DFT results

Ba3SbBO3 (space group P6_3/mmc, no. 194) / GGA-PBE / density: 4.90 g/cm³ / energy above competing phases: -40 meV/atom / cohesive energy: 5.29 eV/atom
Be2BPN4 (space group Pc, no. 7) / r²SCAN / density: 3.32 g/cm³ / energy above competing phases: 33 meV/atom / cohesive energy: 5.73 eV/atom
cubic RbFeF3 / r²SCAN / density: 4.57 g/cm³ / energy above competing phases: 9 meV/atom / cohesive energy: 4.28 eV/atom
LaInBr4 (space group Pmc21) / optB86b-vdW / density: 5.15 g/cm³ / energy above competing phases: 47 meV/atom
ScF3 (space group R-3c, no. 167) / r²SCAN / density: 2.64 g/cm³ / cohesive energy: 5.92 eV/atom [experiment: density 2.62 g/cm³; ScF3 (Pm-3m): cohesive energy 5.86 eV per atom (heats of formation)]
FrFeSn2O6 (space group P-1, no. 2) / r²SCAN / density: 5.44 g/cm³ / energy above competing phases: 67 meV/atom
BaCoO2 (space group P3_121, no. 152) / r2SCAN+U / density: 5.63 g/cm³
Sc4Mn4Si7 (space group I4/mmm) / r²SCAN / density: 4.42 g/cm³ / states at Fermi level: 0.49 per eV per atom [experiment: density 4.44 g/cm³ (Zr4Co4Ge7 type, X-ray density, X-ray diffraction)]